Computed values

Within hybrid DFT (HSE06), Cs₂PtSTe (space group Imm2, No. 44) is found to have a maximum phonon frequency at Γ (simulation cell) of 300.9 1/cm. Within r2SCAN+D3(BJ), InBiS (indium bismuth sulfide) (space group C2/m, No. 12) is found to have a maximum phonon frequency at Γ (simulation cell) of 278.4 1/cm. Within PET-OMat-S (machine-learned potential), Sr₂Au₂Zn₃Si₃ (strontium gold zinc silicide) (space group C2, No. 5) is found to have a maximum phonon frequency at Γ (simulation cell) of 249.2 1/cm. Within DFT (r2SCAN), In₄NSbAs₂ (space group Pmm2, No. 25) is found to have a maximum phonon frequency at Γ (simulation cell) of 483.6 1/cm and an enthalpy of mixing ΔH_mix from the Pmm2 end members In₄NSb₃ and In₄NAs₃ of -1.926 meV per atom. Within DFT (r2SCAN), ZrTi3Ag4In4 (space group P-43m) is found to have a maximum phonon frequency at Γ (simulation cell) of 213.8 1/cm and an enthalpy of mixing ΔH_mix from the F-43m end members ZrAgIn and TiAgIn of 8.024 meV per atom. Nb₂MoO₈ (niobium molybdenum oxide) (space group Cm, No. 8) was studied in hybrid DFT (HSE06), where its maximum phonon frequency at Γ (simulation cell) equals 983.3 1/cm. Within hybrid DFT (HSE06), CsK2Bi (space group Immm) (remark: doubtful: the cells may differ in a second way, such as a distortion that only some of them made, so their differences needn't come from the stated change) is found to have a maximum phonon frequency at Γ (simulation cell) of 120.7 1/cm. Within DFT (r2SCAN), Lu₂Ga₂SiGe₃O₁₄ (space group C2/m, No. 12) is found to have a maximum phonon frequency at Γ (simulation cell) of 893.5 1/cm. Within DFT (r2SCAN), intermetallic LiNbOsSn (space group F-43m, No. 216) is found to have a maximum phonon frequency at Γ (simulation cell) of 411.6 1/cm. Within PET-OMat-S (machine-learned potential), intermetallic CrCo₃ (space group Pm-3m, No. 221) is found to have a maximum phonon frequency at Γ (simulation cell) of 296.6 1/cm. ordered Rb₀.₅Na₀.₅Br (space group P4/nmm, No. 129) was studied in hybrid DFT (HSE06), where its maximum phonon frequency at Γ (simulation cell) equals 198.9 1/cm. B1 strontia was studied in rVV10, where its maximum phonon frequency at Γ (simulation cell) equals 312.9 1/cm. SiSeS (space group P2/m, No. 10) was studied in DFT (LDA), where its maximum phonon frequency at Γ (simulation cell) equals 521.2 1/cm and its enthalpy of mixing ΔH_mix from the P-3m1 end members SiS₂ and SiSe₂ equals 15.25 meV per atom. Within DFT (PBEsol), Pb4CdTe3Se2 (space group C2/m) is found to have a maximum phonon frequency at Γ (simulation cell) of 130.4 1/cm. Within DFT (r2SCAN), CuInS₂ (copper indium sulfide) (space group C2/m, No. 12) is found to have a maximum phonon frequency at Γ (simulation cell) of 421.2 1/cm. Within MEAM (force field), intermetallic Fe₄CoNi (space group P2/m, No. 10) is found to have a maximum phonon frequency at Γ (simulation cell) of 295.0 1/cm.